First-principles data

Ga6AlAs7 (C2), neutral F interstitial, 56-atom cell
functional: DFT (r2SCAN)
largest displacement of a host atom: 0.413 Å

GdZnAsO (P4/nmm), neutral missing Zn atom, 32-atom supercell
functional: DFT (PBEsol)
largest displacement of a host atom: 0.164 Å